FeNbTe2 [Pmna] / r²SCAN+rVV10 / mean Bader atomic volume of iron 12.5 Å3 / mean Bader atomic volume of niobium 15.4 Å3 / mean Bader atomic volume of tellurium 33.2 Å3
MgAl2Si6O16 [P1] / r²SCAN / mean Bader atomic volume of magnesium 5.3 Å3 / mean Bader atomic volume of aluminum 3.6 Å3 / mean Bader atomic volume of silicon 2.7 Å3 / mean Bader atomic volume of oxygen 18.5 Å3
LaHfZn17 [R3m] / r²SCAN / mean Bader atomic volume of lanthanum 21.4 Å3 / mean Bader atomic volume of hafnium 17.6 Å3 / mean Bader atomic volume of zinc 14.9 Å3
Ti2Fe2Cu2GaAl [P-4m2] / r²SCAN / formation energy from the elements -0.3 eV per atom